Relaxed structures from a DFT study of the reaction O-H* + SiI4 → O-SiI3* + HI (first ligand exchange) on α-cristobalite SiO2(101) with 4.9 single silanols per nm²

They can include metastable forms, forms that only their symmetry keeps from distorting, and reference structures, such as a clean host or a free molecule. Many lattices were held, and may come from another functional. Learned potentials proposed many of the starting structures, and made any amorphous part.

A slab (16 H, 4 I, 64 O and 33 Si atoms), relaxed in r2SCAN+rVV10 with the first 40 atoms held:
117
Lattice="12.8567 0 0 -2.0524 12.6918 0 0 0 27.5" pbc="T T F"
H 7.08 2.814 6
H 3.353 5.987 6
H -0.375 9.16 6
H 8.755 12.333 6
H 1.73 0.184 6.474
H 10.859 3.357 6.474
H 7.132 6.53 6.474
H 3.405 9.703 6.474
O 5.86 1.102 7.332
O 2.133 4.275 7.332
O 11.262 7.448 7.332
O 7.535 10.621 7.332
Si 6.589 2.542 7.355
Si 2.862 5.715 7.355
Si -0.866 8.888 7.355
Si 8.264 12.061 7.355
Si 2.254 0.295 7.843
O 9.267 0.518 7.773
Si 11.383 3.467 7.843
O 5.539 3.691 7.773
Si 7.656 6.64 7.843
O 1.812 6.864 7.773
Si 3.929 9.813 7.843
O 10.941 10.037 7.773
O 0 2.816 7.898
O 9.129 5.989 7.898
O 5.402 9.162 7.898
O 1.675 12.335 7.898
Si 5.232 0.017 8.345
O 2.383 1.84 8.29
Si 1.505 3.19 8.345
O 11.512 5.013 8.29
Si 10.634 6.363 8.345
O 7.785 8.186 8.29
Si 6.907 9.536 8.345
O 4.058 11.358 8.29
O 7.806 2.577 8.414
O 4.078 5.75 8.414
O 0.351 8.923 8.414
O 9.481 12.096 8.414
Si 1.646 8.065 8.849
Si 9.106 1.72 8.854
O 10.408 2.675 8.865
Si 5.376 4.891 8.855
O 6.681 5.846 8.867
O 2.955 9.014 8.869
Si 10.782 11.239 8.852
O -0.772 12.195 8.865
O 5.269 0.656 9.824
O 1.543 3.833 9.823
O 10.648 6.999 9.828
O 6.94 10.153 9.837
O 1.398 7.492 10.339
O 8.916 1.15 10.355
O 5.169 4.321 10.354
O 10.598 10.672 10.352
O 0.081 2.148 11.204
O 9.208 5.325 11.247
O 1.8 11.63 11.214
Si 4.608 0.371 11.262
Si 0.872 3.561 11.258
Si 9.993 6.744 11.278
O 5.511 8.474 11.256
Si 6.298 9.894 11.293
O 3.564 1.556 11.605
O -0.148 4.762 11.603
O 8.982 7.948 11.64
O 5.275 11.1 11.629
Si 9.397 1.35 11.891
Si 5.644 4.498 11.893
Si 1.916 7.664 11.86
Si 11.087 10.881 11.883
O 3.383 7.009 12.003
O 10.874 0.744 12.122
O 7.124 3.896 12.106
O -0.297 10.262 12.11
O 9.504 2.913 12.286
O 5.741 6.054 12.319
Si 4.905 7.436 12.34
O 2.062 9.217 12.281
O -1.645 12.447 12.268
O 5.766 0.398 12.391
Si 12.419 1.126 12.359
O 2.026 3.557 12.393
Si 8.662 4.289 12.376
O 11.167 6.747 12.392
O 7.45 9.904 12.426
Si 1.253 10.614 12.362
Si 3.34 2.681 12.749
O 8.358 0.549 12.837
O 4.61 3.68 12.835
Si -0.379 5.878 12.755
O 0.896 6.878 12.846
Si 8.798 9.077 12.797
O 10.038 10.114 12.835
Si 5.039 12.237 12.76
O -0.218 1.846 13.809
O 8.821 4.984 13.842
O 5.056 8.203 13.764
O 1.467 11.329 13.814
H 0.68 1.784 14.167
O 2.999 1.952 14.167
H 9.719 5.033 14.197
O -0.691 5.155 14.18
H 2.357 11.264 14.193
O 4.686 11.552 14.193
H 3.307 1.041 14.267
H -0.429 4.23 14.268
H 8.381 7.487 14.3
O 8.684 8.401 14.262
H 4.581 7.855 14.528
H 5.189 10.772 14.459
I 2.157 8.012 15.986
I 5.787 9.303 17.059
I 2.612 11.683 17.455
Si 3.402 9.385 17.592
I 3.048 8.521 19.838

A slab (16 H, 4 I, 64 O and 33 Si atoms), relaxed in r2SCAN+rVV10 with the first 40 atoms held:
117
Lattice="12.8567 0 0 -2.0524 12.6918 0 0 0 27.5" pbc="T T F"
H 7.08 2.814 6
H 3.353 5.987 6
H -0.375 9.16 6
H 8.755 12.333 6
H 1.73 0.184 6.474
H 10.859 3.357 6.474
H 7.132 6.53 6.474
H 3.405 9.703 6.474
O 5.86 1.102 7.332
O 2.133 4.275 7.332
O 11.262 7.448 7.332
O 7.535 10.621 7.332
Si 6.589 2.542 7.355
Si 2.862 5.715 7.355
Si -0.866 8.888 7.355
Si 8.264 12.061 7.355
Si 2.254 0.295 7.843
O 9.267 0.518 7.773
Si 11.383 3.467 7.843
O 5.539 3.691 7.773
Si 7.656 6.64 7.843
O 1.812 6.864 7.773
Si 3.929 9.813 7.843
O 10.941 10.037 7.773
O 0 2.816 7.898
O 9.129 5.989 7.898
O 5.402 9.162 7.898
O 1.675 12.335 7.898
Si 5.232 0.017 8.345
O 2.383 1.84 8.29
Si 1.505 3.19 8.345
O 11.512 5.013 8.29
Si 10.634 6.363 8.345
O 7.785 8.186 8.29
Si 6.907 9.536 8.345
O 4.058 11.358 8.29
O 7.806 2.577 8.414
O 4.078 5.75 8.414
O 0.351 8.923 8.414
O 9.481 12.096 8.414
Si 1.646 8.064 8.85
Si 9.107 1.721 8.853
O 10.409 2.676 8.865
Si 5.377 4.894 8.856
O 6.681 5.847 8.867
O 2.955 9.014 8.868
Si 10.782 11.239 8.854
O -0.773 12.196 8.865
O 5.254 0.653 9.827
O 1.539 3.835 9.821
O 10.652 7.005 9.823
O 6.938 10.141 9.84
O 1.399 7.485 10.337
O 8.919 1.155 10.354
O 5.177 4.343 10.365
O 10.602 10.671 10.355
O 0.081 2.154 11.214
O 9.203 5.333 11.233
O 1.774 11.644 11.235
Si 4.59 0.381 11.268
Si 0.863 3.572 11.257
Si 9.988 6.754 11.267
O 5.469 8.498 11.286
Si 6.284 9.902 11.294
O 3.559 1.577 11.612
O -0.165 4.769 11.593
O 8.974 7.96 11.613
O 5.267 11.12 11.6
Si 9.393 1.358 11.891
Si 5.646 4.519 11.906
Si 1.905 7.659 11.863
Si 11.076 10.882 11.891
O 3.375 7.01 12.012
O 10.87 0.755 12.131
O 7.127 3.925 12.129
O -0.31 10.264 12.141
O 9.498 2.921 12.289
O 2.051 9.216 12.269
O -1.657 12.448 12.273
O 5.753 0.408 12.392
Si 12.417 1.133 12.368
O 2.022 3.584 12.387
Si 8.673 4.306 12.378
O 5.734 6.071 12.359
O 11.154 6.762 12.387
Si 4.887 7.448 12.368
O 7.434 9.91 12.429
Si 1.244 10.612 12.38
Si -0.398 5.882 12.75
Si 5.027 12.243 12.743
O 8.345 0.553 12.82
Si 3.332 2.707 12.751
O 4.614 3.693 12.844
O 0.881 6.872 12.84
Si 8.78 9.072 12.785
O 10.014 10.119 12.834
O -0.217 1.844 13.821
O 8.866 5.021 13.832
O 5.013 8.208 13.806
O 1.485 11.297 13.84
H 0.684 1.787 14.176
O 2.97 2.005 14.175
H 9.761 4.994 14.201
O -0.749 5.147 14.158
H 8.603 7.398 14.25
O 8.634 8.362 14.23
H 2.395 11.257 14.172
O 4.678 11.517 14.159
H -0.433 4.242 14.279
H 3.375 1.15 14.369
H 5.129 10.686 14.355
H 5.017 7.673 14.604
I 6.961 2.17 15.75
I 7.957 12.214 15.847
Si 8.17 0.526 17.093
I 4.577 11.47 17.836
I 9.075 1.656 19.057

A slab (16 H, 4 I, 64 O and 33 Si atoms), relaxed in r2SCAN+rVV10 with the first 40 atoms held:
117
Lattice="12.8567 0 0 -2.0524 12.6918 0 0 0 27.5" pbc="T T F"
H 7.08 2.814 6
H 3.353 5.987 6
H -0.375 9.16 6
H 8.755 12.333 6
H 1.73 0.184 6.474
H 10.859 3.357 6.474
H 7.132 6.53 6.474
H 3.405 9.703 6.474
O 5.86 1.102 7.332
O 2.133 4.275 7.332
O 11.262 7.448 7.332
O 7.535 10.621 7.332
Si 6.589 2.542 7.355
Si 2.862 5.715 7.355
Si -0.866 8.888 7.355
Si 8.264 12.061 7.355
Si 2.254 0.295 7.843
O 9.267 0.518 7.773
Si 11.383 3.467 7.843
O 5.539 3.691 7.773
Si 7.656 6.64 7.843
O 1.812 6.864 7.773
Si 3.929 9.813 7.843
O 10.941 10.037 7.773
O 0 2.816 7.898
O 9.129 5.989 7.898
O 5.402 9.162 7.898
O 1.675 12.335 7.898
Si 5.232 0.017 8.345
O 2.383 1.84 8.29
Si 1.505 3.19 8.345
O 11.512 5.013 8.29
Si 10.634 6.363 8.345
O 7.785 8.186 8.29
Si 6.907 9.536 8.345
O 4.058 11.358 8.29
O 7.806 2.577 8.414
O 4.078 5.75 8.414
O 0.351 8.923 8.414
O 9.481 12.096 8.414
Si 9.11 1.722 8.844
Si 1.649 8.064 8.849
Si 10.777 11.238 8.848
O 10.409 2.68 8.865
Si 5.376 4.89 8.853
O 6.68 5.846 8.867
O 2.953 9.02 8.869
O -0.772 12.189 8.867
O 5.271 0.638 9.837
O 1.552 3.841 9.819
O 10.651 6.994 9.832
O 6.902 10.168 9.835
O 8.953 1.131 10.336
O 5.173 4.291 10.34
O 1.444 7.474 10.34
O 10.546 10.664 10.337
O 0.164 2.119 11.212
Si 4.639 0.376 11.295
Si 0.91 3.555 11.265
O 9.225 5.343 11.288
Si 10.018 6.754 11.297
O 5.555 8.468 11.301
Si 6.313 9.898 11.313
O 1.814 11.648 11.271
O -0.133 4.732 11.624
O 3.611 1.568 11.65
O 9.023 7.967 11.665
O 5.272 11.075 11.715
Si 9.482 1.358 11.849
Si -1.74 10.836 11.841
Si 5.701 4.468 11.863
Si 1.964 7.645 11.86
O -0.277 10.163 11.94
O 7.171 3.827 12.038
O 3.435 7.007 12.044
O 10.946 0.728 12.089
O 9.593 2.92 12.225
O 5.823 6.029 12.25
O -1.576 12.395 12.239
Si 12.497 1.081 12.349
O 2.091 9.201 12.28
Si 1.235 10.571 12.331
O 5.811 0.397 12.415
O 2.075 3.584 12.386
Si 8.691 4.257 12.37
O 11.206 6.741 12.398
Si 4.973 7.395 12.366
O 7.507 9.951 12.395
O 8.429 0.583 12.795
Si 3.385 2.717 12.771
O 4.673 3.69 12.843
Si -0.345 5.865 12.762
O 0.938 6.86 12.84
Si 8.827 9.107 12.809
Si 5.112 12.284 12.77
O 10.114 10.082 12.853
O -0.147 1.77 13.813
O 5.191 8.049 13.837
O 1.357 11.279 13.789
O 8.761 4.852 13.875
H 0.757 1.729 14.161
O 3.008 2.048 14.207
O -0.625 5.174 14.206
H 9.614 5.154 14.208
H -0.404 4.238 14.293
O 8.654 8.475 14.286
O 4.964 11.682 14.278
H 3.524 1.288 14.506
H 4.491 7.962 14.496
H 7.777 8.139 14.503
H 1.426 10.704 14.56
I 2.013 8.049 15.837
Si 5.144 11.983 15.846
I 8.704 1.147 16.262
I 2.941 12.525 16.79
H 2.878 8.901 16.911
I 5.975 9.963 16.929

A slab (16 H, 4 I, 64 O and 33 Si atoms), relaxed in r2SCAN+rVV10 with the first 40 atoms held:
117
Lattice="12.8567 0 0 -2.0524 12.6918 0 0 0 27.5" pbc="T T F"
H 7.08 2.814 6
H 3.353 5.987 6
H -0.375 9.16 6
H 8.755 12.333 6
H 1.73 0.184 6.474
H 10.859 3.357 6.474
H 7.132 6.53 6.474
H 3.405 9.703 6.474
O 5.86 1.102 7.332
O 2.133 4.275 7.332
O 11.262 7.448 7.332
O 7.535 10.621 7.332
Si 6.589 2.542 7.355
Si 2.862 5.715 7.355
Si -0.866 8.888 7.355
Si 8.264 12.061 7.355
Si 2.254 0.295 7.843
O 9.267 0.518 7.773
Si 11.383 3.467 7.843
O 5.539 3.691 7.773
Si 7.656 6.64 7.843
O 1.812 6.864 7.773
Si 3.929 9.813 7.843
O 10.941 10.037 7.773
O 0 2.816 7.898
O 9.129 5.989 7.898
O 5.402 9.162 7.898
O 1.675 12.335 7.898
Si 5.232 0.017 8.345
O 2.383 1.84 8.29
Si 1.505 3.19 8.345
O 11.512 5.013 8.29
Si 10.634 6.363 8.345
O 7.785 8.186 8.29
Si 6.907 9.536 8.345
O 4.058 11.358 8.29
O 7.806 2.577 8.414
O 4.078 5.75 8.414
O 0.351 8.923 8.414
O 9.481 12.096 8.414
Si 9.11 1.722 8.843
Si 1.649 8.064 8.849
Si 10.777 11.238 8.848
O 10.409 2.681 8.865
Si 5.376 4.889 8.853
O 6.679 5.846 8.867
O 2.953 9.02 8.869
O -0.772 12.189 8.866
O 5.269 0.638 9.837
O 1.551 3.842 9.818
O 10.651 6.998 9.83
O 6.902 10.167 9.835
O 8.95 1.129 10.334
O 5.175 4.288 10.339
O 1.446 7.471 10.34
O 10.547 10.662 10.337
O 0.169 2.118 11.215
Si 4.639 0.376 11.297
Si 0.913 3.555 11.266
O 9.234 5.341 11.285
Si 10.021 6.756 11.296
O 5.559 8.463 11.299
Si 6.315 9.895 11.314
O 1.815 11.647 11.274
O -0.132 4.73 11.629
O 3.612 1.566 11.657
O 9.021 7.963 11.666
O 5.272 11.069 11.719
Si 9.484 1.356 11.844
Si -1.739 10.833 11.841
Si 5.706 4.464 11.86
Si 1.968 7.642 11.861
O -0.276 10.159 11.938
O 7.177 3.825 12.031
O 3.44 7.005 12.042
O 10.948 0.723 12.078
O 9.597 2.917 12.222
O 5.827 6.024 12.247
O -1.574 12.393 12.239
Si 12.497 1.077 12.347
O 2.094 9.198 12.279
Si 1.236 10.567 12.331
O 5.814 0.396 12.414
O 2.081 3.586 12.385
Si 8.697 4.255 12.366
O 11.213 6.749 12.392
Si 4.978 7.39 12.364
O 7.508 9.948 12.397
O 8.432 0.579 12.791
Si 3.388 2.718 12.775
O 4.68 3.686 12.844
Si -0.343 5.868 12.763
O 0.943 6.856 12.841
Si 8.828 9.103 12.811
Si 5.114 12.281 12.769
O 10.115 10.08 12.853
O -0.159 1.766 13.813
O 5.198 8.041 13.837
O 1.358 11.271 13.791
O 8.765 4.85 13.87
H 0.738 1.717 14.176
O 3.007 2.058 14.214
O -0.639 5.184 14.207
H 9.616 5.155 14.205
H -0.404 4.253 14.309
O 8.659 8.472 14.289
O 4.97 11.688 14.283
H 3.54 1.318 14.531
H 4.498 7.95 14.494
H 7.79 8.116 14.503
H 1.416 10.693 14.56
Si 5.146 12.023 15.844
I 2.074 8.127 15.895
I 8.753 1.149 16.239
H 3.089 8.977 16.835
I 2.955 12.641 16.761
I 5.926 10.005 16.974

A slab (16 H, 4 I, 64 O and 33 Si atoms), relaxed in r2SCAN+rVV10 with the first 40 atoms held:
117
Lattice="12.8567 0 0 -2.0524 12.6918 0 0 0 27.5" pbc="T T F"
H 7.08 2.814 6
H 3.353 5.987 6
H -0.375 9.16 6
H 8.755 12.333 6
H 1.73 0.184 6.474
H 10.859 3.357 6.474
H 7.132 6.53 6.474
H 3.405 9.703 6.474
O 5.86 1.102 7.332
O 2.133 4.275 7.332
O 11.262 7.448 7.332
O 7.535 10.621 7.332
Si 6.589 2.542 7.355
Si 2.862 5.715 7.355
Si -0.866 8.888 7.355
Si 8.264 12.061 7.355
Si 2.254 0.295 7.843
O 9.267 0.518 7.773
Si 11.383 3.467 7.843
O 5.539 3.691 7.773
Si 7.656 6.64 7.843
O 1.812 6.864 7.773
Si 3.929 9.813 7.843
O 10.941 10.037 7.773
O 0 2.816 7.898
O 9.129 5.989 7.898
O 5.402 9.162 7.898
O 1.675 12.335 7.898
Si 5.232 0.017 8.345
O 2.383 1.84 8.29
Si 1.505 3.19 8.345
O 11.512 5.013 8.29
Si 10.634 6.363 8.345
O 7.785 8.186 8.29
Si 6.907 9.536 8.345
O 4.058 11.358 8.29
O 7.806 2.577 8.414
O 4.078 5.75 8.414
O 0.351 8.923 8.414
O 9.481 12.096 8.414
Si 9.106 1.72 8.855
O 10.408 2.675 8.865
Si 5.378 4.891 8.853
O 6.68 5.848 8.866
Si 1.652 8.065 8.856
O 2.955 9.021 8.866
Si 10.779 11.239 8.851
O -0.773 12.192 8.867
O 5.254 0.66 9.823
O 1.521 3.828 9.826
O 10.664 7.005 9.822
O 6.916 10.172 9.828
O 5.18 4.308 10.348
O 10.563 10.666 10.345
O 8.916 1.156 10.358
O 1.469 7.494 10.358
O 0.058 2.169 11.247
O 9.183 5.337 11.214
O 5.439 8.522 11.245
O 1.724 11.693 11.219
Si 4.57 0.415 11.259
Si 0.844 3.587 11.267
Si 9.971 6.753 11.251
Si 6.236 9.934 11.268
O 3.55 1.625 11.585
O -0.172 4.799 11.595
O 8.944 7.96 11.565
O 5.231 11.149 11.609
Si 9.377 1.369 11.899
Si 5.644 4.521 11.886
Si 1.915 7.713 11.903
Si 11.039 10.871 11.879
O 7.12 3.924 12.141
O -0.344 10.26 12.097
O 10.846 0.759 12.158
O 5.759 6.09 12.248
O 3.385 7.108 12.185
O 9.496 2.935 12.282
O 2.03 9.282 12.269
O -1.698 12.434 12.27
O 5.723 0.435 12.393
Si 12.396 1.131 12.389
O 2.004 3.609 12.397
Si 8.665 4.315 12.371
O 11.116 6.774 12.394
Si 4.939 7.473 12.383
O 7.395 9.933 12.4
Si 1.195 10.659 12.359
Si 3.322 2.735 12.746
Si -0.412 5.917 12.748
Si 8.722 9.068 12.726
O 8.316 0.587 12.835
O 4.592 3.736 12.834
O 0.851 6.924 12.834
O 9.985 10.075 12.819
Si 4.997 12.274 12.757
O -0.219 1.816 13.849
O 8.889 5.042 13.816
O 1.389 11.382 13.808
O 5.21 8.137 13.851
O 8.414 8.314 14.14
H 0.686 1.76 14.191
O 2.976 1.999 14.157
H 9.788 4.986 14.173
O -0.762 5.187 14.161
H 8.7 7.394 14.221
H 6.129 8.112 14.159
O 4.664 11.573 14.185
H 3.324 1.109 14.297
H -0.387 4.311 14.317
H 2.235 11.231 14.253
H 5.046 10.71 14.374
I -1.211 9.051 15.649
I 2.739 8.58 15.936
Si 0.737 9.412 17.061
I 0.987 11.808 17.485
I 0.453 8.24 19.179

A slab (16 H, 4 I, 64 O and 33 Si atoms), relaxed in r2SCAN+rVV10 with the first 40 atoms held:
117
Lattice="12.8567 0 0 -2.0524 12.6918 0 0 0 27.5" pbc="T T F"
H 7.08 2.814 6
H 3.353 5.987 6
H -0.375 9.16 6
H 8.755 12.333 6
H 1.73 0.184 6.474
H 10.859 3.357 6.474
H 7.132 6.53 6.474
H 3.405 9.703 6.474
O 5.86 1.102 7.332
O 2.133 4.275 7.332
O 11.262 7.448 7.332
O 7.535 10.621 7.332
Si 6.589 2.542 7.355
Si 2.862 5.715 7.355
Si -0.866 8.888 7.355
Si 8.264 12.061 7.355
Si 2.254 0.295 7.843
O 9.267 0.518 7.773
Si 11.383 3.467 7.843
O 5.539 3.691 7.773
Si 7.656 6.64 7.843
O 1.812 6.864 7.773
Si 3.929 9.813 7.843
O 10.941 10.037 7.773
O 0 2.816 7.898
O 9.129 5.989 7.898
O 5.402 9.162 7.898
O 1.675 12.335 7.898
Si 5.232 0.017 8.345
O 2.383 1.84 8.29
Si 1.505 3.19 8.345
O 11.512 5.013 8.29
Si 10.634 6.363 8.345
O 7.785 8.186 8.29
Si 6.907 9.536 8.345
O 4.058 11.358 8.29
O 7.806 2.577 8.414
O 4.078 5.75 8.414
O 0.351 8.923 8.414
O 9.481 12.096 8.414
Si 9.105 1.719 8.854
O 10.408 2.675 8.865
Si 5.378 4.892 8.855
O 6.681 5.848 8.866
Si 1.652 8.067 8.853
O 2.955 9.021 8.866
Si 10.78 11.238 8.853
O -0.773 12.193 8.866
O 5.25 0.656 9.826
O 1.528 3.836 9.821
O 10.648 7 9.827
O 6.925 10.175 9.825
O 10.581 10.662 10.349
O 8.912 1.141 10.351
O 5.182 4.32 10.354
O 1.457 7.5 10.355
O 0.055 2.166 11.216
O 9.179 5.344 11.246
O 5.465 8.507 11.236
O 1.738 11.675 11.227
Si 4.573 0.404 11.264
Si 0.844 3.582 11.254
Si 9.969 6.758 11.267
Si 6.245 9.928 11.263
O 3.55 1.609 11.599
O -0.181 4.787 11.584
O 8.959 7.972 11.605
O 5.223 11.134 11.592
Si 9.374 1.353 11.891
Si 5.644 4.524 11.896
Si 1.924 7.704 11.894
Si 11.051 10.877 11.886
O 10.849 0.75 12.147
O 7.117 3.918 12.148
O 3.396 7.099 12.143
O -0.336 10.265 12.129
O 9.491 2.92 12.265
O 5.761 6.089 12.28
O 2.033 9.266 12.292
O -1.685 12.446 12.252
O 5.73 0.425 12.396
Si 12.396 1.134 12.363
O 1.997 3.6 12.388
Si 8.663 4.3 12.385
O 11.132 6.774 12.395
Si 4.943 7.476 12.383
O 7.401 9.955 12.395
Si 1.208 10.651 12.376
Si 3.318 2.731 12.747
Si -0.403 5.905 12.735
Si 5 12.252 12.748
O 8.321 0.563 12.832
O 4.587 3.732 12.833
O 0.871 6.898 12.825
Si 8.726 9.097 12.751
O 9.995 10.097 12.832
O -0.221 1.836 13.819
O 8.894 4.98 13.848
O 5.17 8.176 13.839
O 1.415 11.375 13.822
H 0.695 1.811 14.141
O 2.952 2.018 14.164
H 9.797 4.934 14.191
O -0.734 5.187 14.16
H 6.073 8.124 14.187
O 8.374 8.389 14.173
H 2.291 11.295 14.227
O 4.671 11.526 14.167
H 3.306 1.137 14.339
H -0.367 4.308 14.313
H 5.005 10.63 14.3
H 8.82 7.562 14.389
I 0.082 8.403 15.871
I -1.605 12.007 16.06
Si -0.075 10.463 17.159
I 2.139 11.491 17.348
I -0.904 9.966 19.396

A slab (16 H, 4 I, 64 O and 33 Si atoms), relaxed in r2SCAN+rVV10 with the first 40 atoms held:
117
Lattice="12.8567 0 0 -2.0524 12.6918 0 0 0 27.5" pbc="T T F"
H 7.08 2.814 6
H 3.353 5.987 6
H -0.375 9.16 6
H 8.755 12.333 6
H 1.73 0.184 6.474
H 10.859 3.357 6.474
H 7.132 6.53 6.474
H 3.405 9.703 6.474
O 5.86 1.102 7.332
O 2.133 4.275 7.332
O 11.262 7.448 7.332
O 7.535 10.621 7.332
Si 6.589 2.542 7.355
Si 2.862 5.715 7.355
Si -0.866 8.888 7.355
Si 8.264 12.061 7.355
Si 2.254 0.295 7.843
O 9.267 0.518 7.773
Si 11.383 3.467 7.843
O 5.539 3.691 7.773
Si 7.656 6.64 7.843
O 1.812 6.864 7.773
Si 3.929 9.813 7.843
O 10.941 10.037 7.773
O 0 2.816 7.898
O 9.129 5.989 7.898
O 5.402 9.162 7.898
O 1.675 12.335 7.898
Si 5.232 0.017 8.345
O 2.383 1.84 8.29
Si 1.505 3.19 8.345
O 11.512 5.013 8.29
Si 10.634 6.363 8.345
O 7.785 8.186 8.29
Si 6.907 9.536 8.345
O 4.058 11.358 8.29
O 7.806 2.577 8.414
O 4.078 5.75 8.414
O 0.351 8.923 8.414
O 9.481 12.096 8.414
Si 9.106 1.719 8.854
O 10.408 2.676 8.865
Si 5.379 4.893 8.85
O 6.681 5.85 8.865
Si 1.651 8.064 8.853
O 2.953 9.022 8.865
Si 10.78 11.238 8.853
O -0.774 12.194 8.866
O 5.225 0.661 9.825
O 1.527 3.835 9.823
O 10.651 7.009 9.823
O 6.926 10.178 9.824
O 5.198 4.311 10.348
O 1.463 7.472 10.344
O 10.582 10.66 10.349
O 8.921 1.147 10.354
O 0.064 2.181 11.242
O 9.18 5.36 11.239
O 5.434 8.552 11.246
Si 4.561 0.443 11.278
Si 0.844 3.601 11.261
Si 9.972 6.776 11.262
Si 6.239 9.957 11.262
O 1.72 11.722 11.284
O 3.563 1.666 11.623
O -0.176 4.812 11.58
O 8.957 7.988 11.592
O 5.237 11.182 11.578
Si 9.395 1.365 11.89
Si 5.664 4.555 11.879
Si 1.93 7.701 11.88
Si 11.058 10.875 11.885
O 3.399 7.089 12.147
O -0.334 10.251 12.13
O 10.866 0.761 12.15
O 7.127 3.936 12.166
O 5.793 6.126 12.222
O 2.051 9.272 12.22
O -1.671 12.443 12.248
O 9.505 2.935 12.257
O 5.743 0.479 12.384
Si 12.416 1.133 12.381
O 1.996 3.634 12.397
Si 8.68 4.315 12.38
O 11.129 6.793 12.394
Si 4.942 7.49 12.377
O 7.396 9.969 12.396
Si 1.21 10.641 12.391
Si -0.402 5.929 12.737
Si 8.723 9.109 12.743
Si 5.003 12.296 12.735
O 8.343 0.579 12.836
Si 3.331 2.798 12.763
O 4.602 3.798 12.837
O 0.868 6.926 12.828
O 9.993 10.106 12.834
O -0.199 1.808 13.845
O 8.916 4.998 13.843
O 5.177 8.141 13.85
O 1.406 11.254 13.88
O 4.621 11.578 14.144
H 0.705 1.747 14.189
O 2.975 2.137 14.205
H 9.821 4.942 14.185
O -0.754 5.198 14.15
H 6.089 8.118 14.175
O 8.373 8.386 14.161
H 2.313 11.291 14.217
H -0.341 4.344 14.327
H 8.777 7.528 14.335
H 5.108 10.792 14.414
H 3.608 1.546 14.628
I 6.693 2.54 15.541
I 6.639 12.122 17.076
I 2.623 12.246 17.204
Si 6.736 0.87 17.313
I 6.848 1.98 19.48

A slab (16 H, 4 I, 64 O and 33 Si atoms), relaxed in r2SCAN+rVV10 with the first 40 atoms held:
117
Lattice="12.8567 0 0 -2.0524 12.6918 0 0 0 27.5" pbc="T T F"
H 7.08 2.814 6
H 3.353 5.987 6
H -0.375 9.16 6
H 8.755 12.333 6
H 1.73 0.184 6.474
H 10.859 3.357 6.474
H 7.132 6.53 6.474
H 3.405 9.703 6.474
O 5.86 1.102 7.332
O 2.133 4.275 7.332
O 11.262 7.448 7.332
O 7.535 10.621 7.332
Si 6.589 2.542 7.355
Si 2.862 5.715 7.355
Si -0.866 8.888 7.355
Si 8.264 12.061 7.355
Si 2.254 0.294 7.843
O 9.266 0.518 7.774
Si 11.383 3.467 7.843
O 5.539 3.691 7.774
Si 7.656 6.64 7.843
O 1.812 6.864 7.774
Si 3.929 9.813 7.843
O 10.942 10.037 7.774
O 0 2.816 7.898
O 9.129 5.989 7.898
O 5.402 9.162 7.898
O 1.675 12.335 7.898
Si 5.232 0.017 8.345
O 2.383 1.84 8.29
Si 1.505 3.19 8.345
O 11.512 5.013 8.29
Si 10.634 6.363 8.345
O 7.785 8.186 8.29
Si 6.907 9.536 8.345
O 4.058 11.358 8.29
O 7.806 2.577 8.414
O 4.078 5.75 8.414
O 0.351 8.923 8.414
O 9.48 12.096 8.414
Si 9.107 1.719 8.856
O 10.409 2.676 8.866
Si 5.377 4.892 8.852
O 6.68 5.847 8.867
Si 1.652 8.066 8.854
O 2.954 9.022 8.866
Si 10.78 11.237 8.853
O -0.775 12.195 8.866
O 5.25 0.664 9.821
O 1.518 3.838 9.822
O 10.652 7.002 9.826
O 6.917 10.177 9.826
O 5.17 4.313 10.347
O 10.591 10.653 10.348
O 8.929 1.149 10.358
O 1.465 7.494 10.354
O 0.039 2.2 11.244
O 9.16 5.371 11.246
O 1.713 11.71 11.233
Si 4.56 0.43 11.254
Si 0.832 3.613 11.261
Si 9.964 6.778 11.264
O 5.446 8.538 11.257
Si 6.238 9.952 11.269
O 3.546 1.648 11.571
O -0.172 4.832 11.592
O 8.959 8.002 11.58
O 5.229 11.171 11.594
Si 9.381 1.378 11.899
Si 5.643 4.536 11.88
Si 1.925 7.721 11.892
Si 11.053 10.881 11.885
O 7.112 3.922 12.127
O 10.85 0.775 12.184
O 5.763 6.102 12.244
O 3.391 7.107 12.163
O -0.334 10.277 12.157
O -1.684 12.455 12.226
O 9.494 2.949 12.257
O 2.047 9.291 12.251
O 5.714 0.455 12.388
Si 12.405 1.142 12.378
O 1.993 3.629 12.391
Si 8.653 4.32 12.38
O 11.117 6.796 12.4
Si 4.94 7.484 12.391
O 7.399 9.976 12.398
Si 1.214 10.667 12.38
Si 3.313 2.759 12.728
Si -0.408 5.947 12.75
Si 8.723 9.111 12.742
Si 4.99 12.293 12.743
O 8.314 0.595 12.831
O 4.587 3.753 12.833
O 0.858 6.951 12.834
O 9.992 10.112 12.836
O -0.169 1.799 13.846
O 8.864 5.009 13.842
O 1.453 11.357 13.837
O 5.187 8.138 13.861
H 0.755 1.772 14.141
O 2.959 2.027 14.142
O -0.743 5.229 14.171
H 6.101 8.107 14.18
O 8.374 8.375 14.152
H 2.36 11.312 14.177
O 4.625 11.584 14.163
H 3.368 1.171 14.325
H 9.724 4.859 14.259
H 8.773 7.513 14.321
H -0.273 4.418 14.394
H 5.103 10.788 14.42
I 6.296 2.562 15.591
I 10.204 1.855 15.908
Si 8.07 1.824 17.088
I 5.561 12.245 17.861
I 8.169 3.325 19.01
